First-principles data

According to r2SCAN+rVV10, Hf₀.₇₅Zr₀.₂₅O₂ + 3.12 at.% Si (cation basis), orthorhombic Pbca, antipolar (fully relaxed Hf₂₃Zr₈SiO₆₄ supercell, one special quasi-random structure) has a mean Bader charge on Si atoms of 3.27 e, a mean Bader charge on Hf atoms of 2.73 e, a mean Bader charge on Zr atoms of 2.69 e and a mean Bader charge on O atoms of -1.37 e.